Computed values

Calculations on TeSe5 in C2 (+1.5% biaxial strain parallel to (010), zero out-of-plane strain) with GGA-PBEsol yield an E_strain of 3.003 meV per atom and an average in-plane stress (tensile positive) of 1.309 GPa.
Calculations on B2 RuAl in Pm-3m with AM05 yield a density of electronic states g(E) within roughly 0.2 eV on either side of the Fermi level of 0.774 states/eV per atom and a mean Fermi speed of 5.688 10⁵ m/s.